DFT results

PET-OMat-S (machine-learned potential) gives a neutral Hf-on-Cu antisite (site 2 of 2) in Hf2Cu3Ga in Fmmm (36-atom cell, from the pure elements) an energy of formation of 0.63 eV.

r2SCAN+D3(BJ) predicts that a neutral platinum vacancy in Pt1 S1 Se1 in P-3m1 (24-atom supercell, referenced to the pure elements) has an energy of formation of 3.77 eV.

DFT-r2SCAN predicts that the neutral iridium self-interstitial in Ir-Cu-Al compound Ir2Cu3Al5 in C2/m (30-atom supercell, referenced to the pure elements) has an energy of formation of -0.79 eV.

DFT-r2SCAN predicts that a neutral sulfur vacancy in S1 Se3 Tl2 Y2 in P3m1 (32-atom supercell, referenced to the pure elements) has an energy of formation of 4.51 eV.

r2SCAN-L predicts that a neutral S vacancy in HfTiS2Se2 in C2/m (36-atom cell, from the pure elements) (remark: doubtful: it includes the strain energy of another functional's geometry) has an energy of formation of 2.99 eV.

DFT-PBEsol gives a neutral Ge vacancy (site 7 of 11) in SnGe11Si4 in P1 (32-atom cell, from the pure elements) an energy of formation of 2.43 eV.

DFT-PBEsol predicts that neutral antisite rhodium on the aluminum sublattice in Nb-Rh-Al compound NbRh2Al in P4/mmm (32-atom supercell, referenced to the pure elements) has an energy of formation of 3.35 eV.

mBEEF predicts that a neutral tin vacancy in La-Ag-Sn compound La5Ag2Sn in I4/mcm (32-atom supercell, referenced to the pure elements) (remark: doubtful: it includes the strain energy of another functional's geometry) has an energy of formation of 3.04 eV.

DFT (LDA) gives the neutral aluminum self-interstitial in Hf-Pd-Ni-Al compound HfPdNiAl in P-3m1 (32-atom supercell, referenced to the pure elements) (remark: doubtful: it includes the strain energy of another functional's geometry) an energy of formation of -0.24 eV.

vdW-DF2 predicts that a neutral oxygen vacancy (site 4 of 4) in As2 Cu1 Mn2 O8 in P-1 (26-atom supercell, referenced to the pure elements) (remark: doubtful: it includes the strain energy of another functional's geometry) has an energy of formation of 2.51 eV.

DFT-PBEsol predicts that a neutral tin vacancy in Ag2 Si1 Sn1 Te4 in Fmm2 (32-atom supercell, referenced to the pure elements) has an energy of formation of 0.76 eV.

DFT (LDA) predicts that a neutral zinc vacancy (site 3 of 3) in magnesium zinc selenide MgZnSe2 in Cm (24-atom supercell, referenced to the pure elements) (remark: doubtful: it includes the strain energy of another functional's geometry) has an energy of formation of 3.69 eV.